Computed values

compound & space group & functional & theoretical E$_{g}$^SOC [eV] \\
\hline
TiNbSi$_{2}$Sb$_{2}$ & No. 99 & r²SCAN & 0.00 \\